otherwise adsorbate-free Si(001)-(2×1) capped by one monolayer of Ge, reaction SiH2Cl* → SiHCl* + H* (decomposition of an adsorbed fragment; the group's H moves to a surface Ge atom that is three or more bonds from its site, and its Si atom bonds to a surface Ge atom that is three or more bonds from its site) at the two atoms of one dimer (Ge-SiH2Cl and Ge-Cl), lateral cell area of 2.36 nm² by r²SCAN+rVV10 → zero-point correction to the activation barrier -0.05 eV
α-cristobalite SiO2(101) surface with a single-silanol density of 4.9 nm⁻², reaction O-TaCl4* + H2O → O-TaCl3(OH)* + HCl (co-reactant's ligand exchange; following O-H* + TaCl5 → O-TaCl4* + HCl; the grafted Ta is bonded to one O and one OH of the surface), lateral cell area of 1.63 nm² by r²SCAN+rVV10 → zero-point correction to the activation barrier (from the adsorbed state) -0.14 eV, zero-point correction to the transition-state energy (relative to the separated reactants) -0.03 eV, zero-point correction to the adsorption energy before reaction 0.11 eV, zero-point correction to the reaction energy (from the separated reactants to the separated products) -0.09 eV
(111) surface of silicon with every outermost atom terminated by a single fluorine atom, etch step (*Si)3SiF + NH3(g) → (*Si)3Si(NH2) + HF(g) (NH3 replacing F), 1.15 nm² slab model by r²SCAN+rVV10 → zero-point correction to the activation barrier (from the adsorbed state) -0.13 eV, zero-point correction to the transition-state energy (relative to the separated reactants) 0.01 eV, zero-point correction to the adsorption energy before reaction 0.14 eV, zero-point correction to the reaction energy (from the separated reactants to the separated products) -0.06 eV
(111) surface of germanium with every outermost atom terminated by a single hydrogen atom, etch step (*Ge)3Ge(OH) + HF(g) → (*Ge)2GeF(OH) + *GeH (HF breaking the Ge-Ge back bond), 1.25 nm² slab model by r²SCAN+rVV10 → zero-point correction to the activation barrier (from the adsorbed state) -0.16 eV